Q: What does r2SCAN meta-GGA give for LaGa2 (space group P6/mmm, no. 191)?
A: The lowest optical phonon at the zone centre (negative if imaginary) is 53.34 cm⁻¹.

Task: estimate the r2SCAN meta-GGA result for LaO2 (space group I41/amd) (remark: doubtful: a missing or small moment may come from starting with too little spin, or none).
Answer: computed band gap 0.00 eV

Task: estimate the B3LYP result for SeO2 (space group P42/mbc).
Answer: computed band gap 5.35 eV

Q: What does DFT (PBEsol) give for Np2Rh2Sn (space group P4/mbm, no. 127) (+1% uniaxial strain along [001])?
A: The volume is 19.8 Å³ per atom.

Q: What does M06-SX give for GaSe (space group Fm-3m)?
A: The computed band gap is 0.00 eV.
As measured, GaSe (layered) has a band gap of 2.05 eV (300 K, direct).

Task: estimate the HSE06 hybrid DFT result for WNb2Mo4 (space group R3m, no. 160).
Answer: computed band gap 0.00 eV

Task: estimate the r2SCAN meta-GGA result for Y3GaSe2 (space group Immm, no. 71) (at 1.5 GPa).
Answer: longest distance from Se to its first shell of neighbours 2.915 Å and change in volume -1.978 %

Q: What does MVS give for C28H32HgO9 (space group C2, no. 5)?
A: The mean electron mass is 2.39 electron masses.